Calculated properties

- Sc-Zr-Cu compound ScZr4Cu (#123), (110) facet, t_film = 8.9 Å: r2SCAN+SOC (remark: doubtful: it includes the strain energy of another functional's geometry) surface energy 1.55 J/m²